Calculated properties

| compound | symmetry | system | method | remark | result |
|---|---|---|---|---|---|
| orthorhombic Ti4Mn2Rh4Au2Al3Ga | Fmm2 | +3% uniaxial deformation along [010], cell otherwise fixed | HSEsol | - | near-Fermi-level density of states (DOS, window half-width ≈ 0.4 eV) 0.266 states/eV per atom |
| trigonal HfZr3P4 | P3m1 | - | MS0 | - | near-Fermi-level density of states (DOS, window half-width ≈ 0.4 eV) 0.291 states/eV per atom |
| orthorhombic MnCo5Tl6 | Cmmm | - | HSE06 hybrid DFT | - | near-Fermi-level density of states (DOS, window half-width ≈ 0.4 eV) 0.359 states/eV per atom; near-E_F spin polarization -10.72 %; highest spin moment of any atom 4.612 μ_B |
| orthorhombic NbNi2Al8 | Immm | +1.5% biaxial strain parallel to (100) | GGA-PBEsol | doubtful: the average over energy may be far from the value at the Fermi level itself, and can even change the other way | near-Fermi-level density of states (DOS, window half-width ≈ 0.4 eV) 0.320 states/eV per atom |
| Ti4Ru3 | R-3 | - | r2SCAN meta-GGA | - | near-Fermi-level density of states (DOS, window half-width ≈ 0.4 eV) 0.654 states/eV per atom |
| monoclinic Nb2CoAl4 | Cm | ferromagnetic order | MS1 | - | near-Fermi-level density of states (DOS, window half-width ≈ 0.4 eV) 0.388 states/eV per atom; near-E_F spin polarization -7.56 %; highest spin moment of any atom 1.552 μ_B |
| monoclinic SrLi2Y3S6 | C2/m | - | vdW-DF-cx | - | near-Fermi-level density of states (DOS, window half-width ≈ 0.4 eV) 0.225 states/eV per atom |
| TaV2Mo3 | I4/mmm | - | r2SCAN+SOC | - | near-Fermi-level density of states (DOS, window half-width ≈ 0.4 eV) 0.800 states/eV per atom |
| monoclinic Cd6STeSe4 | C2/m | - | GGA-PBEsol | - | near-Fermi-level density of states (DOS, window half-width ≈ 0.4 eV) 0.337 states/eV per atom |
| triclinic SrCaAgMg | P-1 | - | HSE06 hybrid DFT | - | near-Fermi-level density of states (DOS, window half-width ≈ 0.4 eV) 0.598 states/eV per atom |
| orthorhombic PtNi3Si4 | Cmc21 | - | r2SCAN meta-GGA | - | near-Fermi-level density of states (DOS, window half-width ≈ 0.4 eV) 0.274 states/eV per atom |
| TaNb2MoW12 | Fmmm | - | HSE06 hybrid DFT | - | near-Fermi-level density of states (DOS, window half-width ≈ 0.4 eV) 0.329 states/eV per atom |
| trigonal Mo2Pt2Se7Te | P3m1 | - | GFN1-xTB (tight binding) | - | near-Fermi-level density of states (DOS, window half-width ≈ 0.4 eV) 0.733 states/eV per atom |
| hexagonal NbCo2 | P63/mmc | uniaxial [0001] strain of -0.5% | GGA-PBEsol | - | near-Fermi-level density of states (DOS, window half-width ≈ 0.4 eV) 1.449 states/eV per atom; near-E_F spin polarization -6.30 %; highest spin moment of any atom 0.618 μ_B; E(ε) − E(0) 0.242 meV per atom; uniaxial stress σ (positive in tension) -1.717 GPa |
| monoclinic MoReS4 | P21/m | - | DFT-LDA | - | near-Fermi-level density of states (DOS, window half-width ≈ 0.4 eV) 0.306 states/eV per atom |
| rhombohedral NbSi7C3Ge5 | R3m | - | HSE06 hybrid DFT | - | near-Fermi-level density of states (DOS, window half-width ≈ 0.4 eV) 0.136 states/eV per atom |
| Sc2Ta2BC2 | P1 | on the lattice of Sc2Mo2BC2 | HSE03 | - | near-Fermi-level density of states (DOS, window half-width ≈ 0.4 eV) 0.349 states/eV per atom |
| μ-Ta7Co6 | - | - | r2SCAN meta-GGA | - | near-Fermi-level density of states (DOS, window half-width ≈ 0.4 eV) 0.973 states/eV per atom |
| HfTi3CN2 | P1 | -2.4% uniaxial strain along [100] | OFR2 | - | near-Fermi-level density of states (DOS, window half-width ≈ 0.4 eV) 0.342 states/eV per atom |
| trigonal Ru6Rh4CuNi | P3m1 | - | HSE06 hybrid DFT | - | near-Fermi-level density of states (DOS, window half-width ≈ 0.4 eV) 0.829 states/eV per atom |
| triclinic Sc3In3Sb2Te4 | P-1 | - | r2SCAN meta-GGA | - | near-Fermi-level density of states (DOS, window half-width ≈ 0.4 eV) 0.262 states/eV per atom |
| tetragonal Nb2CoIrPd8 | P-4m2 | - | GGA-PBEsol | doubtful | near-Fermi-level density of states (DOS, window half-width ≈ 0.4 eV) 0.885 states/eV per atom; near-E_F spin polarization -27.25 % |
| Co2Pt5Ni3Si5 | R3m | - | r2SCAN+rVV10 | - | near-Fermi-level density of states (DOS, window half-width ≈ 0.4 eV) 0.774 states/eV per atom |
| orthorhombic Ba3MoN3 | Cmcm | - | GGA-PBEsol | - | near-Fermi-level density of states (DOS, window half-width ≈ 0.4 eV) 0.400 states/eV per atom |